Computed values

1. InGaZnO4 in a low-density amorphous state at 5.24 g/cm³, O atom (bonded to 1 In, 1 Ga and 2 Zn at 1.85 to 2.16 Å), no defects, quench #2: r2SCAN meta-GGA (remark: such values missed their lab check; a learned potential made the glass; the sign means little, as η is near 1) quadrupole coupling C_Q of ¹⁷O 2.66 MHz, field-gradient asymmetry η 0.91